Ti<sub>5</sub>MnPt<sub>6</sub> (Immm)
functional: SevenNet-0 (machine-learned potential)
wavenumber of the lowest-lying optical phonon at the Brillouin zone centre (negative if imaginary): 32.81 cm-1

RuAgCu<sub>2</sub> (P3m1)
functional: r2SCAN
remark: doubtful
wavenumber of the lowest-lying optical phonon at the Brillouin zone centre (negative if imaginary): 61.54 cm-1

AgCu<sub>3</sub> (Imma)
functional: PET-OMat-S (machine-learned potential)
wavenumber of the lowest-lying optical phonon at the Brillouin zone centre (negative if imaginary): 88.77 cm-1

Ti<sub>8</sub>Ir<sub>2</sub>Ga (C2/m)
functional: MACE-MPA-0 (machine-learned potential)
wavenumber of the lowest-lying optical phonon at the Brillouin zone centre (negative if imaginary): 83.17 cm-1

V<sub>4</sub>Fe<sub>5</sub>Al (P4/mmm)
functional: PBEsol
wavenumber of the lowest-lying optical phonon at the Brillouin zone centre (negative if imaginary): 81.97 cm-1

ZrPd<sub>2</sub>Cu (I4/mmm)
functional: EAM (force field)
remark: doubtful: it relaxed to a cell whose proportions differ from the given one's by over 8%
wavenumber of the lowest-lying optical phonon at the Brillouin zone centre (negative if imaginary): 112.8 cm-1

Ni6Zn2N (Fm-3m)
functional: PBEsol
wavenumber of the lowest-lying optical phonon at the Brillouin zone centre (negative if imaginary): 123.0 cm-1

Ag<sub>2</sub>CuZn<sub>3</sub> (Cmmm)
functional: PBEsol
wavenumber of the lowest-lying optical phonon at the Brillouin zone centre (negative if imaginary): 44.54 cm-1

Ca2Cu3 (P-3m1)
functional: vdW-DF-cx
wavenumber of the lowest-lying optical phonon at the Brillouin zone centre (negative if imaginary): 85.50 cm-1

Ta<sub>2</sub>IrAl<sub>3</sub> (P6<sub>3</sub>/mmc)
functional: PET-OMat-S (machine-learned potential)
wavenumber of the lowest-lying optical phonon at the Brillouin zone centre (negative if imaginary): 65.56 cm-1

YPtAu<sub>2</sub> (I4/mmm)
functional: SevenNet-0 (machine-learned potential)
wavenumber of the lowest-lying optical phonon at the Brillouin zone centre (negative if imaginary): 56.85 cm-1

Ca<sub>2</sub>Pd (P-62m)
functional: PET-OMat-S (machine-learned potential)
wavenumber of the lowest-lying optical phonon at the Brillouin zone centre (negative if imaginary): 48.90 cm-1

PdSnS (P2<sub>1</sub>3)
functional: PET-OMAD-S (machine-learned potential)
wavenumber of the lowest-lying optical phonon at the Brillouin zone centre (negative if imaginary): 71.48 cm-1

Ta<sub>7</sub>Mo (R-3m)
functional: EAM (force field)
wavenumber of the lowest-lying optical phonon at the Brillouin zone centre (negative if imaginary): 82.40 cm-1

Fe3As (P63/mmc)
functional: PBEsol
wavenumber of the lowest-lying optical phonon at the Brillouin zone centre (negative if imaginary): 99.42 cm-1

Cs3NaTe4 (Immm)
functional: PBEsol
wavenumber of the lowest-lying optical phonon at the Brillouin zone centre (negative if imaginary): -32.30 cm-1

Sc<sub>4</sub>SiPS<sub>2</sub> (I-4m2)
functional: PBEsol
wavenumber of the lowest-lying optical phonon at the Brillouin zone centre (negative if imaginary): 138.5 cm-1

RbCuTe<sub>3</sub> (C2/c)
functional: PBEsol
wavenumber of the lowest-lying optical phonon at the Brillouin zone centre (negative if imaginary): 19.75 cm-1

BaNiRuGe<sub>2</sub> (I-4m2)
functional: PBEsol
wavenumber of the lowest-lying optical phonon at the Brillouin zone centre (negative if imaginary): 99.59 cm-1

ordered Hf<sub>0.5</sub>Ti<sub>1.5</sub>Cu (P4mm)
functional: MACE-MPA-0 (machine-learned potential)
wavenumber of the lowest-lying optical phonon at the Brillouin zone centre (negative if imaginary): 88.90 cm-1

Ca<sub>2</sub>BiS (R-3m)
functional: PBEsol
wavenumber of the lowest-lying optical phonon at the Brillouin zone centre (negative if imaginary): 87.47 cm-1

W<sub>2</sub>MoN<sub>3</sub> (P-6m2)
functional: PBEsol
wavenumber of the lowest-lying optical phonon at the Brillouin zone centre (negative if imaginary): 86.25 cm-1

LaPt2SnP (P4/nmm)
functional: PET-OMat-S (machine-learned potential)
wavenumber of the lowest-lying optical phonon at the Brillouin zone centre (negative if imaginary): 15.22 cm-1

SrCO<sub>3</sub> (P2<sub>1</sub>/m)
functional: PBEsol
wavenumber of the lowest-lying optical phonon at the Brillouin zone centre (negative if imaginary): 79.25 cm-1
mean high-frequency relative permittivity: 2.795
long-wavelength refractive index n<sub>∞</sub> averaged over polarisation directions: 1.672
experimental value: SrCO3 (aragonite type, Pnma): refractive index = 1.62 (average over the principal directions)

Y<sub>2</sub>GaSi<sub>2</sub> (Immm)
functional: PET-OMAD-S (machine-learned potential)
wavenumber of the lowest-lying optical phonon at the Brillouin zone centre (negative if imaginary): 97.27 cm-1

MgZrNi<sub>2</sub>Bi<sub>2</sub> (I-42d)
functional: PBEsol
wavenumber of the lowest-lying optical phonon at the Brillouin zone centre (negative if imaginary): 74.48 cm-1

ZrAg<sub>2</sub>In (Fm-3m)
functional: PBEsol
wavenumber of the lowest-lying optical phonon at the Brillouin zone centre (negative if imaginary): 110.1 cm-1

Hf<sub>3</sub>ZnGa<sub>3</sub> (C2/m)
functional: PET-OMat-S (machine-learned potential)
wavenumber of the lowest-lying optical phonon at the Brillouin zone centre (negative if imaginary): 55.05 cm-1

Hf2Ta3 (C2/m)
functional: PBEsol
wavenumber of the lowest-lying optical phonon at the Brillouin zone centre (negative if imaginary): 50.63 cm-1

TiNb2Mo (F-43m)
functional: LDA
wavenumber of the lowest-lying optical phonon at the Brillouin zone centre (negative if imaginary): 157.9 cm-1

TiMnSb (P4/nmm)
functional: PET-OMat-S (machine-learned potential)
wavenumber of the lowest-lying optical phonon at the Brillouin zone centre (negative if imaginary): 101.7 cm-1

Sr<sub>2</sub>MgBi<sub>2</sub> (Cmc2<sub>1</sub>)
functional: PBEsol
wavenumber of the lowest-lying optical phonon at the Brillouin zone centre (negative if imaginary): 44.97 cm-1